Simulation summary

DFT-r2SCAN predicts that an O atom (bonded to 2 In and 2 Zn; 2.68 Å from the defect) at an O vacancy holding one H (charge -1; as H on metal; the missing O was bonded to 1 In, 1 Ga and 1 Zn; nearest metals In at 1.5 Å, Ga at 1.7 Å, Zn at 1.9 Å, Zn at 3.4 Å and Zn at 3.4 Å) in amorphous InGaZnO4 of low density (5.24 g/cm³) (remark: such values missed their lab check; a learned potential made the glass; metals trap two of the electrons, and in HSE06 such forms are almost never as stable as charge +1) has an electric quadrupole coupling constant C_Q of the O-17 nucleus of 1.78 MHz and an asymmetry parameter η of the electric field gradient tensor of 0.73.
DFT-r2SCAN gives an O atom (bonded to 3 Ga; 3.95 Å from the defect) at interstitial H (charge +1; as a hydroxyl; nearest metals Ga at 2.5 Å, Ga at 2.6 Å, Ga at 2.6 Å, Ga at 3.2 Å and Ga at 3.3 Å) in Ga<sub>2</sub>O<sub>3</sub> in the amorphous phase (remark: such values missed their lab check; a learned potential made the glass) an electric quadrupole coupling constant C_Q of the O-17 nucleus of 4.84 MHz and an asymmetry parameter η of the electric field gradient tensor of 0.50.
LAK on r²SCAN geometries predicts that an O atom (bonded to 1 In, 1 Ga and 1 Zn; 2.84 Å from the defect) at an O vacancy holding two H (charge 0; as two H on metals; the missing O was bonded to 3 In; nearest metals In at 2.1 Å, In at 2.1 Å, In at 2.1 Å, Ga at 3.2 Å and Zn at 3.7 Å) in amorphous In-Ga-Zn oxide (In:Ga:Zn = 1:2:1) (remark: such values missed their lab check; a learned potential made the glass) has an electric quadrupole coupling constant C_Q of the O-17 nucleus of 3.93 MHz.
LAK on r²SCAN geometries predicts that an O atom (bonded to 2 In and 1 Zn at 1.95 to 2.16 Å) in a-In-Zn-O (cation ratio In:Zn = 2:1) (pristine, quenched model 1) (remark: such values missed their lab check; a learned potential made the glass) has an electric quadrupole coupling constant C_Q of the O-17 nucleus of 4.74 MHz.
LAK on r²SCAN geometries gives an O atom (bonded to 1 In, 2 Ga and 1 Zn; 3.81 Å from the defect) at interstitial H (charge -1; as H on metal; nearest metals In at 1.8 Å, In at 2.0 Å, Ga at 2.8 Å, In at 3.1 Å and Zn at 3.2 Å) in amorphous In-Ga-Zn oxide (In:Ga:Zn = 2:2:1) (remark: such values missed their lab check; a learned potential made the glass; usually not the lowest form at this charge) an electric quadrupole coupling constant C_Q of the O-17 nucleus of 3.77 MHz.
HSE06 on r²SCAN geometries gives an O atom (bonded to 2 In and 1 Zn; 3.97 Å from the defect) at interstitial H (charge +1; as a hydroxyl; nearest metals Ga at 2.3 Å, Zn at 2.4 Å, Ga at 2.7 Å, Zn at 2.9 Å and Ga at 3.6 Å) in non-crystalline In–Ga–Zn oxide with [In]:[Ga]:[Zn] = 1:1:2 (remark: such values missed their lab check; a learned potential made the glass) an electric quadrupole coupling constant C_Q of the O-17 nucleus of 6.18 MHz.
DFT-r2SCAN gives an O atom (bonded to 1 In and 2 Ga; 3.20 Å from the defect) at interstitial H (charge -1; as a hydroxyl; nearest metals Ga at 2.4 Å, Ga at 2.5 Å, Ga at 2.5 Å, Ga at 2.7 Å and In at 3.3 Å) in non-crystalline In–Ga–Zn oxide with [In]:[Ga]:[Zn] = 1:3:2 (remark: such values missed their lab check; a learned potential made the glass; it may ionize in a larger cell; metals trap two of the electrons, and in HSE06 such forms are almost never as stable as charge +1) an electric quadrupole coupling constant C_Q of the O-17 nucleus of 5.90 MHz and an asymmetry parameter η of the electric field gradient tensor of 0.46.
DFT-r2SCAN predicts that an O atom (bonded to 1 In, 1 Ga and 1 Zn; 3.29 Å from the defect) at an O vacancy holding one H (charge -1; as H on metal; the missing O was bonded to 2 In, 1 Ga and 1 Zn; nearest metals In at 2.1 Å, Zn at 2.1 Å, Ga at 2.1 Å, In at 2.2 Å and Zn at 3.3 Å) in non-crystalline In–Ga–Zn oxide with [In]:[Ga]:[Zn] = 2:1:3 (remark: such values missed their lab check; a learned potential made the glass; metals trap two of the electrons, and in HSE06 such forms are almost never as stable as charge +1; includes a lasting rearrangement of the glass) has an electric quadrupole coupling constant C_Q of the O-17 nucleus of 5.09 MHz and an asymmetry parameter η of the electric field gradient tensor of 0.86.
HSE06 on r²SCAN geometries predicts that an O atom (bonded to 2 In and 2 Zn; 2.70 Å from the defect) at interstitial H (charge +1; as a hydroxyl; nearest metals Zn at 2.5 Å, Zn at 2.6 Å, In at 2.6 Å, In at 2.6 Å and In at 2.8 Å) in non-crystalline In–Ga–Zn oxide with [In]:[Ga]:[Zn] = 5:1:6 (remark: such values missed their lab check; a learned potential made the glass) has an electric quadrupole coupling constant C_Q of the O-17 nucleus of 2.37 MHz.
LAK on r²SCAN geometries gives an O atom (bonded to 1 Ga and 2 Zn; 3.49 Å from the defect) at interstitial H (charge +1; as a hydroxyl; nearest metals Zn at 2.3 Å, Zn at 2.4 Å, Zn at 2.5 Å, Zn at 2.6 Å and In at 2.7 Å) in non-crystalline In–Ga–Zn oxide with [In]:[Ga]:[Zn] = 1:1:4 (remark: such values missed their lab check; a learned potential made the glass) an electric quadrupole coupling constant C_Q of the O-17 nucleus of 4.78 MHz.
r²SCAN with semicore states predicts that an O atom (bonded to 3 In and 1 Zn at 1.90 to 2.38 Å) in a-In-Zn-O (cation ratio In:Zn = 1:1) (pristine, quenched model 1) (remark: such values missed their lab check; a learned potential made the glass) has an electric quadrupole coupling constant C_Q of the O-17 nucleus of 2.36 MHz.
HSE06 on r²SCAN geometries predicts that an O atom (bonded to 2 In and 2 Zn; to 2 In and 1 Zn without the defect; 3.93 Å from the defect) at interstitial H (charge +1; as a hydroxyl; nearest metals Zn at 2.3 Å, Zn at 2.3 Å, In at 2.6 Å, In at 2.9 Å and In at 3.0 Å) in non-crystalline In–Ga–Zn oxide with [In]:[Ga]:[Zn] = 3:1:2 (remark: such values missed their lab check; a learned potential made the glass) has an electric quadrupole coupling constant C_Q of the O-17 nucleus of -2.68 MHz.
HSE06 on r²SCAN geometries gives an O atom (bonded to 2 In and 1 Ga; 3.80 Å from the defect) at interstitial H (charge +1; as a hydroxyl; nearest metals In at 2.4 Å, In at 2.5 Å, In at 2.6 Å, Ga at 3.1 Å and In at 3.1 Å) in non-crystalline In–Ga–Zn oxide with [In]:[Ga]:[Zn] = 3:1:1 (remark: such values missed their lab check; a learned potential made the glass; the sign means little, as η is near 1) an electric quadrupole coupling constant C_Q of the O-17 nucleus of 3.68 MHz.
LAK on r²SCAN geometries gives an O atom (bonded to 1 Ga and 2 Zn; 3.31 Å from the defect) at an O vacancy holding one H (charge -1; as H on metal; the missing O was bonded to 1 Ga and 3 Zn; nearest metals Zn at 1.4 Å, Zn at 1.4 Å, Zn at 1.6 Å, Zn at 3.4 Å and Zn at 3.4 Å) in non-crystalline In–Ga–Zn oxide with [In]:[Ga]:[Zn] = 1:3:6 (remark: such values missed their lab check; a learned potential made the glass; metals trap two of the electrons, and in HSE06 such forms are almost never as stable as charge +1) an electric quadrupole coupling constant C_Q of the O-17 nucleus of 4.93 MHz.
DFT-r2SCAN predicts that an O atom (bonded to 1 In and 3 Ga at 1.86 to 2.32 Å) in a-In-Ga-O (cation ratio In:Ga = 1:5) (pristine, quenched model 2) (remark: such values missed their lab check; a learned potential made the glass) has an electric quadrupole coupling constant C_Q of the O-17 nucleus of -2.68 MHz and an asymmetry parameter η of the electric field gradient tensor of 0.55.
DFT-r2SCAN predicts that an O atom (bonded to 1 In and 2 Ga; 3.09 Å from the defect) at an O vacancy (charge 0; the missing O was bonded to 2 In and 2 Ga; nearest metals Ga at 1.5 Å, In at 1.9 Å, In at 2.3 Å, Ga at 2.5 Å and Ga at 3.4 Å) in a-In-Ga-O (cation ratio In:Ga = 1:2) (remark: such values missed their lab check; a learned potential made the glass) has an electric quadrupole coupling constant C_Q of the O-17 nucleus of 4.59 MHz and an asymmetry parameter η of the electric field gradient tensor of 0.31.
LAK on r²SCAN geometries predicts that an O atom (bonded to 1 In and 2 Ga; 2.33 Å from the defect) at an O vacancy holding one H (charge -1; as H on metal; the missing O was bonded to 3 In and 1 Ga; nearest metals In at 1.8 Å, In at 2.4 Å, Ga at 2.6 Å, In at 3.5 Å and In at 3.6 Å) in non-crystalline In–Ga–Zn oxide with [In]:[Ga]:[Zn] = 2:1:1 (remark: such values missed their lab check; a learned potential made the glass; it may ionize in a larger cell; metals trap two of the electrons, and in HSE06 such forms are almost never as stable as charge +1; includes a lasting rearrangement of the glass) has an electric quadrupole coupling constant C_Q of the O-17 nucleus of 3.05 MHz.
LAK on r²SCAN geometries predicts that an O atom (of a hydroxyl; neighbours Zn at 1.99 Å (which has 4 O), Zn at 2.04 Å (4 O), Zn at 2.06 Å (4 O); H at 0.969 Å; 0.97 Å from the defect) at interstitial H (charge -1; as a hydroxyl; nearest metals Zn at 2.5 Å, Zn at 2.5 Å, In at 2.5 Å, Zn at 2.6 Å and Zn at 2.8 Å) in a-In-Zn-O (cation ratio In:Zn = 1:2) (remark: such values missed their lab check; a learned potential made the glass; metals trap two of the electrons, and in HSE06 such forms are almost never as stable as charge +1) has an electric quadrupole coupling constant C_Q of the O-17 nucleus of -6.74 MHz and an asymmetry parameter η of the electric field gradient tensor of 0.55.
HSE06 on r²SCAN geometries gives an O atom (bonded to 1 In and 3 Zn; 3.15 Å from the defect) at an O vacancy holding one H (charge +1; as H on metal; the missing O was bonded to 3 In and 1 Zn; nearest metals Zn at 1.8 Å, In at 2.2 Å, In at 2.4 Å, In at 2.6 Å and In at 3.2 Å) in non-crystalline In–Ga–Zn oxide with [In]:[Ga]:[Zn] = 2:1:2 (remark: such values missed their lab check; a learned potential made the glass) an electric quadrupole coupling constant C_Q of the O-17 nucleus of 1.96 MHz.
r²SCAN with semicore states predicts that an O atom (bonded to 3 In at 2.08 to 2.09 Å) in non-crystalline In–Ga–Zn oxide with [In]:[Ga]:[Zn] = 4:2:3 (pristine, quenched model 3) (remark: such values missed their lab check; a learned potential made the glass) has an electric quadrupole coupling constant C_Q of the O-17 nucleus of 4.18 MHz.
LAK on r²SCAN geometries predicts that an O atom (bonded to 1 In, 1 Ga and 2 Zn; 3.36 Å from the defect) at an O vacancy holding one H (charge -1; as H on metal; the missing O was bonded to 3 Ga; nearest metals Ga at 1.5 Å, Ga at 1.6 Å, Ga at 2.1 Å, Ga at 2.7 Å and Ga at 3.4 Å) in non-crystalline In–Ga–Zn oxide with [In]:[Ga]:[Zn] = 1:4:1 (remark: such values missed their lab check; a learned potential made the glass; metals trap two of the electrons, and in HSE06 such forms are almost never as stable as charge +1) has an electric quadrupole coupling constant C_Q of the O-17 nucleus of -1.84 MHz.
HSE06 on r²SCAN geometries predicts that an O atom (neighbours Ga at 1.82 Å (which has 4 O), In at 2.10 Å (3 O), In at 2.13 Å (5 O); 2.24 Å from the defect) at an O vacancy holding one H (charge -1; as H on metal; the missing O was bonded to 2 In and 1 Ga; nearest metals Ga at 1.7 Å, In at 2.3 Å, In at 2.4 Å, Ga at 3.1 Å and In at 3.2 Å) in amorphous In-Ga oxide (In:Ga = 1:1) (remark: such values missed their lab check; a learned potential made the glass; metals trap two of the electrons, and in HSE06 such forms are almost never as stable as charge +1) has an electric quadrupole coupling constant C_Q of the O-17 nucleus of 4.89 MHz and an asymmetry parameter η of the electric field gradient tensor of 0.28.
LAK on r²SCAN geometries gives an O atom (bonded to 4 In; 3.70 Å from the defect) at interstitial H (charge -1; as a hydroxyl; nearest metals In at 2.7 Å, In at 2.8 Å, In at 2.8 Å, In at 2.8 Å and In at 2.9 Å) in a-In-Zn-O (cation ratio In:Zn = 5:1) (remark: such values missed their lab check; a learned potential made the glass; metals trap two of the electrons, and in HSE06 such forms are almost never as stable as charge +1; includes a lasting rearrangement of the glass) an electric quadrupole coupling constant C_Q of the O-17 nucleus of 1.47 MHz.
DFT-r2SCAN gives an O atom (bonded to 1 In and 3 Zn; to 1 In and 4 Zn without the defect; 3.22 Å from the defect) at an O vacancy (charge +2; the missing O was bonded to 2 In and 2 Zn; nearest metals In at 1.6 Å, Zn at 2.8 Å, In at 2.8 Å, Zn at 3.2 Å and Zn at 3.2 Å) in a-In-Zn-O (cation ratio In:Zn = 1:3) (remark: such values missed their lab check; a learned potential made the glass; includes a lasting rearrangement of the glass) an electric quadrupole coupling constant C_Q of the O-17 nucleus of -2.20 MHz and an asymmetry parameter η of the electric field gradient tensor of 0.42.
r²SCAN with semicore states gives an O atom (bonded to 3 In at 2.06 to 2.15 Å) in amorphous In-Ga-Zn oxide (In:Ga:Zn = 10:1:1) (defect-free, quenched sample 1) (remark: such values missed their lab check; a learned potential made the glass) an electric quadrupole coupling constant C_Q of the O-17 nucleus of 2.53 MHz.
HSE06 on r²SCAN geometries gives an O atom (of a hydroxyl; neighbours In at 2.16 Å (which has 6 O), Zn at 2.21 Å (5 O), In at 2.40 Å (5 O); H at 1.002 Å; 1.0 Å from the defect) at interstitial H (charge -1; as a hydroxyl; nearest metals In at 2.6 Å, In at 2.6 Å, Zn at 2.7 Å, In at 2.8 Å and In at 2.8 Å) in amorphous In-Ga-Zn oxide (In:Ga:Zn = 4:1:1) (remark: such values missed their lab check; a learned potential made the glass; metals trap two of the electrons, and in HSE06 such forms are almost never as stable as charge +1) an electric quadrupole coupling constant C_Q of the O-17 nucleus of -2.78 MHz and an asymmetry parameter η of the electric field gradient tensor of 0.61.